Task: estimate the r²SCAN result for Re on Al's site in α-Al2O3 [R-3c] (charge +1, 3 unpaired electrons).
Answer: distance from Re to O (the 3 nearest O) 1.98 Å, stretching force constant between Re and O (the 3 nearest O) 15.8 eV/Å², distance from Re to O (the 4th to 6th nearest O) 2.03 Å and stretching force constant between Re and O (the 4th to 6th nearest O) 11.9 eV/Å²